| compound | method | remark | ΔE‡ from the separately adsorbed reactants [eV] |
|---|---|---|---|
| step from cyclo[CCCH₂CH₂CCHCH₂CH]* and O* (initial state) to cyclo[CCCH₂CH₂CCCH₂CH]* and OH* (final state) on the Ru(0001) facet | r2SCAN+rVV10//rev-vdW-DF2 | the same calculation in rev-vdW-DF2 missed its lab check | 1.41 |
| Al(CH₃)₃Cl* + MoCl₄* → Al(CH₃)₂Cl* + Mo(CH₃)Cl₄* on Mo(110) | optB88-vdW//rev-vdW-DF2 | the same calculation in rev-vdW-DF2 missed its lab check; a pose with a barely broken bond is lower; only an estimate, as no saddle converged; a reactant or product has no intact minimum; the top lies below the separated reactants or products | -0.30 |
| *CH₂C(O)CCHCHC + *O → *CHC(O)CCHCHC + *OH on Rh(211) | RPBE//rev-vdW-DF2 | - | 1.45 |